Simulation summary

Calculations on gaseous ZnH(NHtBu)⁻ (doublet, anion of: (tert-butylamido)hydridozinc) with ωB97X-D3(BJ) (remark: the ion is at best metastable) yield a Zn-H distance (center to ligand) of 1.619 Å, a Zn-N distance of 1.922 Å and a H-Zn-N angle of 130 degrees.
With r²SCAN+rVV10, we obtain for an isolated Mo atom on unsupported graphene with a carbon divacancy (where it lands) a Bader charge of Mo of 1.38 e, a Hirshfeld moment of Mo of 1.71 μB, a net spin moment of 2 μB and a shortest Mo-C distance of 2.08 Å.
Calculations on Mg (space group I4/mmm) with DFT-PBEsol (remark: not checked against measurements; the lattice has imaginary phonons at 295 K in one or more functionals) yield a Fermi surface area summed over both spins of 36.5 Å⁻², a mean Fermi velocity of 12.5 ×10⁵ m/s and a density of states at the Fermi level of 0.423 states/(eV atom).
Calculations on the gas-phase reaction WOCl4(PH3) → WOCl4 + PH3 with a collision-limit estimate on PBE0-D3(BJ) (remark: not checked against measurements) yield a log10 of an upper bound on the high-pressure rate constant in s⁻¹ (200 °C) of 12.5.
With optB88-vdW//rev-vdW-DF2, we obtain for CF2CCHC(CF2)O adsorbed on Al-terminated θ-CuAl2(001) (remark: the same calculation in rev-vdW-DF2 missed its lab check; some starts fell apart, so it may be short-lived) a formation energy (against H2O(g), CH4(g), HF(g) and H2(g)) of 6.91 eV.
With DFT-PBEsol, we obtain for antimony-doped Hf0.5Zr0.5O2, monoclinic P21/c polymorph, 12.5% cation-site substitution, 3.12% of O sites vacant as compensation (stress-free, one quasi-random Hf14Zr14Sb4O62 cell) (remark: not checked against measurements) an energy relative to the polar Pca21 phase of -31.0 meV per formula unit.
Calculations on a C atom (bonded to 3 H and In; one of 2 alike) of intact adsorbed InMe3 on amorphous Al2O3 with 7.2 F atoms/nm² (coverage 0.90 per nm²) with PBEsol ΔSCF on r²SCAN+rVV10 geometries (remark: not checked against measurements; one small patch, and a learned potential made the glass; the surface is metastable, as it has a lower form; at best metastable, as a reacted form is lower; a bond of the surface opens) yield a core-level C 1s binding-energy shift (relative to C bonded to 3 H and In in gaseous InMe3) of 1.23 eV.
Calculations on H2 adsorbed on β-Si3N4(0001) with 6.0 OH and 6.0 NH per nm², carrying the product of O-H* + MoO2(acac)2 → O-MoO2(acac)* + Hacac (1.50 nm² cell) with transition-state theory on optB88-vdW//r²SCAN+rVV10 (remark: not checked against measurements; the slab has a lower form) yield a log10 of the rate constant of molecular desorption in s⁻¹ (150 °C) of 12.7, a log10 of the rate constant of molecular desorption in s⁻¹ (250 °C) of 12.6, a log10 of the rate constant of molecular desorption in s⁻¹ (350 °C) of 12.5 and a log10 of the rate constant of molecular desorption in s⁻¹ (450 °C) of 12.4.
Calculations on the first transition state in the aqueous cleavage of the Si-N bond of Si(OH)3-N(SiH3)2 (a cluster model of silicon nitride) by water (helped by ethylenediamine) (3 further explicit waters, etchant at 1 mol/L, associative path; at this point: Si-O forms and H transfer) with ωB97M-V/SMD//B3LYP-D4 yield a Si-N Wiberg bond order (bond to the leaving group) of 0.71, an intrinsic atomic orbital charge on the central Si of 1.82 e, an intrinsic atomic orbital charge on the leaving N of -1.33 e and a Si-O Wiberg bond order (forming bond) of 0.30.
Calculations on GaN(0001) with every outermost Ga singly capped (OH:H2O = 3:1), after adsorptive uptake of 1.0 HF nm⁻² (1.05 nm² cell) with r²SCAN+rVV10 (remark: the polar slab has an unscreened field; the starting surface has a lower form) yield a mean Bader charge before the modification (surface Ga bonded to 1 F of the added atoms) of 1.74 e, a mean Bader charge after the modification (surface Ga bonded to 1 F of the added atoms) of 1.78 e, a mean length of the intact back bonds to N before the modification (surface Ga bonded to 1 F of the added atoms) of 1.949 Å and a mean length of the intact back bonds to N after the modification (surface Ga bonded to 1 F of the added atoms) of 1.941 Å.
Calculations on the reaction O-H* + MoO2Cl2 → O-MoO2Cl* + HCl at a full inhibitor layer of butanethiol (bound by BuSH + OH* → C4H9S* + H2O; 3.0 per nm²), less one molecule per cell, on hydroxylated m-ZrO2(-111), bridging OH coverage 4.5 nm⁻² (1.33 nm² cell, gas at 10 Pa) with transition-state theory on rev-vdW-DF2//r²SCAN+rVV10 (remark: not checked against measurements; from a constrained structure, not a true saddle; the products lie above the transition state; with estimated vibrations) yield a Arrhenius activation energy of the reaction from the adsorbed state (400 °C) of 1.26 eV, a log10 of the rate constant of the reaction from the adsorbed state in s⁻¹ (400 °C) of 3.8 and a log10 of the reaction probability per collision (400 °C) of -0.7.
Calculations on interstitial Fe in monoclinic HfO2 (space group P21/c) with hybrid DFT (HSE06) (remark: a lower state may be missing; this method missed its lab check on levels) yield a zero phonon line (hole capture at charge +1) of 3.45 eV, a relaxation energy (hole capture at charge +1) of 0.97 eV, a mean phonon energy (hole capture at charge +1) of 61 meV, a lower bound on the Huang Rhys factor (hole capture at charge +1) of 16.0, a classical barrier to nonradiative capture (hole capture at charge +1) of 1.59 eV and an emission peak if radiative (hole capture at charge +1) of 2.48 eV.
Calculations on the magnesium interstitial in monoclinic Ga2O3 (in the lowest form on its migration path) with DFT-PBEsol (remark: a rival form or path lies close; not checked against measurements) yield a relaxation volume (charge +2, Fermi level at the valence band top) of 16.0 Å³ and a relaxation volume (charge +2, Fermi level at the conduction band bottom) of 30.6 Å³.
Calculations on a surface Si atom (bonded to 3 Si, and to Hf of the adsorbate; level with the adsorbate-free surface's top heavy atom) beside the adsorbed product of the step Si-H* + HfCl4 → Si-HfCl3* + HCl on H–Si(100)(2×1) with one Si–H bond per dimer atom (coverage 0.85 per nm²) with PBEsol ΔSCF on r²SCAN+rVV10 geometries (remark: its lab check passed, but had no case like this; the product may have lower forms) yield a core-level Si 2p3/2 binding energy (from the vacuum level of the adsorbate-free surface, calibrated to one measured line) of 103.81 eV and a core-level Si 2p3/2 binding-energy shift (relative to the substrate's own line) of -0.18 eV.
With DFT (r2SCAN), we obtain for bromine incorporated on the nitrogen sublattice in InAl7N8 (space group Cm) (an ordered alloy, on the 2a site with 4 Al neighbours at a mean 1.94 Å) (remark: a lower state may be missing) a unpaired electrons (charge +2) of 0.0 and a unpaired electrons (charge +1) of 1.
With r²SCAN + defect scattering theory, we obtain for B on Si's site in TaSi2 (space group P6222) (remark: not checked against measurements) a residual resistivity in the dilute limit (averaged over directions) of 5.12 μΩ cm per at.%, a residual resistivity in the dilute limit (along a) of 6.23 μΩ cm per at.% and a residual resistivity in the dilute limit (along c) of 2.89 μΩ cm per at.%.